{"compound": "Zr2Ag4Zn3", "space_group": "Fmmm", "system": "(001) surface, 20.1 Å film", "method": "r2SCAN", "mean distance to the nearest neighbour [Å]": 2.700, "distance between the film's outermost nuclei [Å]": 18.23, "shortest distance between two atoms [Å]": 2.506}
{"compound": "W3Mo2S5Se5", "space_group": "No. 8", "system": "2D form, 2-layer stack", "method": "r2SCAN+D3(BJ)", "mean distance to the nearest neighbour [Å]": 2.440, "height between the outermost atoms [Å]": 9.829, "mean spacing of the layers [Å]": 6.402}
{"compound": "Sr2CoTcO6", "space_group": "No. 87", "system": "(100) slab, slab thickness = 10.9 Å", "method": "r2SCAN", "remark": "not the ground state", "mean distance to the nearest neighbour [Å]": 1.982, "distance between the film's outermost nuclei [Å]": 11.10, "shortest distance between two atoms [Å]": 1.711}
{"compound": "MgNiO3", "space_group": "Pnma", "system": "(001) surface, 4.9 Å film", "method": "r2SCAN", "mean distance to the nearest neighbour [Å]": 1.853, "distance between the film's outermost nuclei [Å]": 4.069, "shortest distance between two atoms [Å]": 1.763}
{"compound": "InGa4As4Sb", "space_group": "No. 8", "system": "(010) slab, slab thickness = 8.2 Å", "method": "HSE06", "mean distance to the nearest neighbour [Å]": 2.482, "distance between the film's outermost nuclei [Å]": 6.974, "shortest distance between two atoms [Å]": 2.423}
{"compound": "LiTaRuSi", "space_group": "No. 216", "system": "(110) slab, slab thickness = 19.1 Å", "method": "r2SCAN", "mean distance to the nearest neighbour [Å]": 2.558, "distance between the film's outermost nuclei [Å]": 19.26, "shortest distance between two atoms [Å]": 2.446}
{"compound": "CdZn2Te3", "space_group": "Cmc21", "system": "(100) surface, 6.6 Å film", "method": "HSE06", "mean distance to the nearest neighbour [Å]": 2.630, "distance between the film's outermost nuclei [Å]": 4.931, "shortest distance between two atoms [Å]": 2.578}
{"compound": "AuSbS2", "space_group": "P-1", "system": "(100) surface, 10.7 Å film", "method": "r2SCAN", "mean distance to the nearest neighbour [Å]": 2.334, "distance between the film's outermost nuclei [Å]": 10.37, "shortest distance between two atoms [Å]": 2.283}
{"compound": "Au3Ge2", "space_group": "No. 2", "system": "(100) slab, slab thickness = 4.9 Å", "method": "PBEsol", "mean distance to the nearest neighbour [Å]": 2.531, "distance between the film's outermost nuclei [Å]": 3.534, "shortest distance between two atoms [Å]": 2.498}
{"compound": "NbPtGe", "space_group": "No. 11", "system": "(010) slab, slab thickness = 5.8 Å", "method": "r2SCAN", "mean distance to the nearest neighbour [Å]": 2.528, "distance between the film's outermost nuclei [Å]": 4.484, "shortest distance between two atoms [Å]": 2.440}
{"compound": "Mg5PdCu4", "space_group": "No. 123", "system": "(110) slab, slab thickness = 6.6 Å", "method": "r2SCAN", "mean distance to the nearest neighbour [Å]": 2.641, "distance between the film's outermost nuclei [Å]": 4.607, "shortest distance between two atoms [Å]": 2.556}
{"compound": "TlAsTe2", "space_group": "No. 160", "system": "(11-20) slab, slab thickness = 4.2 Å", "method": "HSE06", "mean distance to the nearest neighbour [Å]": 2.746, "distance between the film's outermost nuclei [Å]": 2.722, "shortest distance between two atoms [Å]": 2.584}
{"compound": "RuRh8", "space_group": "No. 139", "system": "(100) slab, slab thickness = 16.0 Å", "method": "r2SCAN", "mean distance to the nearest neighbour [Å]": 2.611, "distance between the film's outermost nuclei [Å]": 14.55, "shortest distance between two atoms [Å]": 2.551}
{"compound": "Y2SnC", "space_group": "No. 194", "system": "(10-10) slab, slab thickness = 9.3 Å", "method": "r2SCAN", "mean distance to the nearest neighbour [Å]": 2.586, "distance between the film's outermost nuclei [Å]": 8.090, "shortest distance between two atoms [Å]": 2.343}
{"compound": "Ta2NbMo2S10", "space_group": "No. 8", "system": "2D form, 1 layer thick", "method": "r2SCAN+D3(BJ)", "mean distance to the nearest neighbour [Å]": 2.430, "height between the outermost atoms [Å]": 3.130, "lattice constant a [Å]": 3.277, "lattice constant b [Å]": 28.37}
{"compound": "YAuCuIn", "space_group": "F-43m", "system": "(110) surface, 9.5 Å film", "method": "r2SCAN", "mean distance to the nearest neighbour [Å]": 2.802, "distance between the film's outermost nuclei [Å]": 8.351, "shortest distance between two atoms [Å]": 2.727}
{"compound": "Ir7Rh2", "space_group": "No. 162", "system": "(11-20) slab, slab thickness = 9.4 Å", "method": "r2SCAN", "mean distance to the nearest neighbour [Å]": 2.633, "distance between the film's outermost nuclei [Å]": 8.290, "shortest distance between two atoms [Å]": 2.607}
{"compound": "HfVGa", "system": "(100)-cut slab, ~9 Å thick, indexed on the ordered crystal's axes, outermost Ga replaced by Al", "method": "PBEsol", "mean distance to the nearest neighbour [Å]": 2.582, "height between the outermost atoms [Å]": 7.809, "distance from a replaced site to the nearest atom of the rest of the film [Å]": 2.634}
{"compound": "CsTl2NbTe4", "space_group": "No. 121", "system": "(001) slab, slab thickness = 9.0 Å", "method": "HSE06", "mean distance to the nearest neighbour [Å]": 2.951, "distance between the film's outermost nuclei [Å]": 7.347, "shortest distance between two atoms [Å]": 2.595}
{"compound": "Ta3MoSi2", "space_group": "No. 42", "system": "(110) slab, slab thickness = 4.3 Å", "method": "r2SCAN", "mean distance to the nearest neighbour [Å]": 2.513, "distance between the film's outermost nuclei [Å]": 2.773, "shortest distance between two atoms [Å]": 2.424}
{"compound": "VNiGe", "space_group": "No. 62", "system": "(010) slab, slab thickness = 7.2 Å", "method": "r2SCAN", "remark": "doubtful", "mean distance to the nearest neighbour [Å]": 2.386, "distance between the film's outermost nuclei [Å]": 5.947, "shortest distance between two atoms [Å]": 2.280}
{"compound": "Fe8Sn", "space_group": "No. 139", "system": "(001) slab, slab thickness = 7.1 Å", "method": "PBEsol", "mean distance to the nearest neighbour [Å]": 2.454, "distance between the film's outermost nuclei [Å]": 6.449, "shortest distance between two atoms [Å]": 2.344}
{"compound": "Mo5Ag", "space_group": "No. 10", "system": "(100) slab, slab thickness = 5.3 Å", "method": "r2SCAN", "mean distance to the nearest neighbour [Å]": 2.465, "distance between the film's outermost nuclei [Å]": 3.773, "shortest distance between two atoms [Å]": 2.364}
{"compound": "Cd5ZnS2Se4", "space_group": "No. 157", "system": "(10-10) slab, slab thickness = 6.3 Å", "method": "r2SCAN", "mean distance to the nearest neighbour [Å]": 2.478, "distance between the film's outermost nuclei [Å]": 4.439, "shortest distance between two atoms [Å]": 2.454}